Calculated properties

We ran TM on Au3InSb2 (space group I4/mmm) and found that its formation energy is -0.02 eV per atom.
When Y2Sc2As3S (space group Cmmm) is calculated with DFT-HSE06, the formation energy is -1.79 eV per atom.
When Cd4Zn2Se3STe2 (space group C2) is calculated with DFT-HSE06, the formation energy is -0.71 eV per atom.
We ran DFT-r2SCAN on SmLa2O4Br (space group P4/mmm) and found that its formation energy is -3.41 eV per atom.
When Ca3AlGa2Si2TaO14 (space group C2) is calculated with DFT-r2SCAN, the formation energy is -3.04 eV per atom.
We ran WC on ordered Zr0.25Ti0.75C (space group Pm-3m) and found that its formation energy is -0.85 eV per atom.
We ran DFT-r2SCAN on Hg5S2SeTe2 (space group R3m) and found that its formation energy is -0.19 eV per atom.
We ran optB86b-vdW on Ti5Ir (space group Cmmm) (remark: doubtful: it includes the strain energy of another functional's geometry) and found that its formation energy is -0.36 eV per atom.
We ran DFT-PBEsol on Sc6As2PSe3 (space group C2/m) and found that its formation energy is -1.62 eV per atom.
When Mg4Pt2SnGe (space group P-6m2) is calculated with DFT-r2SCAN, the formation energy is -0.58 eV per atom.
When MgScCu2Ag2 (space group Imm2) is calculated with r2SCAN-L, the formation energy is -0.10 eV per atom.
We ran DFT-HSE06 on Ba2AuO4 (space group I4/mmm) and found that its formation energy is -1.56 eV per atom.
When ordered Hf0.5Ti0.5Ir3 (space group Fm-3m) is calculated with PET-MAD-S 1.6 (machine-learned potential), the formation energy is -0.80 eV per atom.
We ran r2SCAN+rVV10 on MnZn3Se4 (space group P-42m) (remark: doubtful: it includes the strain energy of another functional's geometry) and found that its formation energy is -0.84 eV per atom.
We ran PET-OMAD-S (machine-learned potential) on MgTiIrIn (space group F-43m) and found that its formation energy is -0.38 eV per atom.
We ran DFT-HSE06 on CdP2O6 (cadmium metaphosphate) (space group P-31m) (remark: doubtful: it includes the strain energy of another functional's geometry) and found that its formation energy is -1.97 eV per atom.
When TlAsSe2 (space group R3m) is calculated with RPA@r2SCAN, the formation energy is -0.22 eV per atom.
When MnOsSi4 (space group P4/mmm) is calculated with DFT-HSE06, the formation energy is -0.04 eV per atom.
We ran rVV10 on ZrMoS3Te (space group P3m1) and found that its formation energy is -0.86 eV per atom.
We ran SG4 on CsSnGaF6 (space group P1) and found that its formation energy is -2.53 eV per atom.
We ran DFT-HSE06 on BaAuAl2Ge (space group I4mm) and found that its formation energy is -0.58 eV per atom.
We ran RPA@r2SCAN on WPt2Cu (space group P4/mmm) (remark: doubtful: it includes the strain energy of another functional's geometry) and found that its formation energy is -0.27 eV per atom.
When InSc3SeTe5 (space group R3m) is calculated with r2SCAN+D3(BJ), the formation energy is -1.19 eV per atom.
When SiP (silicon monophosphide) (space group P6_3/mmc) is calculated with rev-vdW-DF2, the formation energy is 0.07 eV per atom. Experimentally, SiP (Cmc21) has a formation enthalpy of -15 kcal/mol.
When SbGeSi6 (space group R3) is calculated with vdW-DF (remark: doubtful: it includes the strain energy of another functional's geometry), the formation energy is 0.33 eV per atom.
We ran PET-OMat-S (machine-learned potential) on TaNbAu10 (space group C2/m) and found that its formation energy is 0.03 eV per atom.
When ordered Cd0.8Mg0.2Se (space group R-3m) is calculated with DFT-HSE06, the formation energy is -0.76 eV per atom.
We ran r2SCAN+D3(BJ) on CsKIn2O2 (space group Cm) (remark: doubtful: it includes the strain energy of another functional's geometry) and found that its formation energy is -1.26 eV per atom.
When Sc2InGaN4 (space group R3m) is calculated with vdW-DF3-opt1, the formation energy is -1.10 eV per atom.
When CaCuP (space group P6_3/mmc) is calculated with DFT-PBEsol, the formation energy is -0.90 eV per atom.
We ran DFT (LDA) on Hf3ZrN (space group Pm-3m) and found that its formation energy is -0.90 eV per atom.
We ran PET-OMAD-S (machine-learned potential) on Cd5HgZn2S8 (space group P3m1) and found that its formation energy is -0.60 eV per atom.